Calculated properties

Compound; Symmetry; Method; Result; observed
Cl3 Ge1 K1; #11; r2SCAN+rVV10; average volume per atom 28 A^3/atom; -
F4 Hf1; #63; DFT-PBE; ΔH_f -3.7 eV atom⁻¹; F4 Hf1 (monoclinic, C2/c): formation enthalpy = -461.4 kcal/mol (298 K)
Na2LiGaH6; Fm-3m; DFT-PBEsol; ρ_calc 2.19 g/cm^3; -
Ac2 Cs2 Pb1 S5; #160; r2SCAN+rVV10; magnetic moment 0.0 μB per atom; -
Be1 Li3 Mn2 P3; #44; r2SCAN+rVV10; "ρ_calc 2.83 g/cm^3; atomization energy per atom 3.57 eV atom⁻¹"; -
alpha-BiB3O6; C2; DFT-r2SCAN; ΔH_f -2.3 eV atom⁻¹; -
B2 Eu1 F2 O3; #150; r2SCAN+rVV10; magnetic moment 0.9 μB per atom; -
Be3 Cs2 S3 Te1; #9; DFT-HSE06; calculated smallest direct gap 3.55 eV; -
BaSnWO6; P312; PBE0; "calculated smallest direct gap 4.82 eV; ρ_calc 6.29 g/cm^3; energy relative to competing phases 105 meV per atom"; -
Mg1 P2 Rb2 Sr1; #72; DFT-HSE06; calculated energy gap 1.9 eV; -
Li1 Nd1 O2; #14; DFT-r2SCAN; ΔH_f -3.0 eV atom⁻¹; -
LaPt5Sn; R-3m; DFT-r2SCAN; magnetic moment 0.0 μB per atom; -